## zincblende indium monoantimonide
DFT-PBEsol results
remark: doubtful
Γ-point frequency of the computational cell's topmost phonon branch: 170.2 cm⁻¹

## Pt2ZnCoO4 (P2/m), N substituting for O (next to 1 Co, 1 Pt and 2 Zn), 1 in 16
WC results
remark: doubtful
DOS within ~0.4 eV of EF: 0.499 states/eV per atom